{"formula": "Ga2Ge2Te5", "sg": "P-3m1", "xc": "rVV10", "N(E) within ~0.2 eV of E_F [states/eV per atom]": 0.450}
{"formula": "La2Mn2I", "sg": "P-6m2", "xc": "PET-OMAD-S (machine-learned potential)", "average volume per atom [A^3/atom]": 24.2}
{"formula": "CoNi", "sg": "P63/mmc", "case": "on the lattice of CoCu", "xc": "BLYP", "magnetization M [μB per atom]": 1.20, "measured": "unstrained Co0.5Ni0.5 (alloy, Fm-3m): saturation moment per atom 1.14 μB"}
{"formula": "orthorhombic Fe3B", "sg": "Pnma", "xc": "r2SCAN", "N(E) within ~0.4 eV of E_F [states/eV per atom]": 0.478, "spin polarization near the Fermi level [%]": -39.52, "largest atomic spin magnetic moment [Bohr magnetons]": 2.695}